[HSE06] monoclinic Ga2O3, Sc-on-Ga substitution, octahedral Ga site, neutral: distance from Sc to O (the 3 nearest O) = 2.03 Å, stretching force constant between Sc and O (the 3 nearest O) = 7.1 eV/Å², distance from Sc to O (the 4th nearest O) = 2.12 Å, stretching force constant between Sc and O (the 4th nearest O) = 4.1 eV/Å², distance from Sc to O (the 5th to 6th nearest O) = 2.17 Å, stretching force constant between Sc and O (the 5th to 6th nearest O) = 2.6 eV/Å²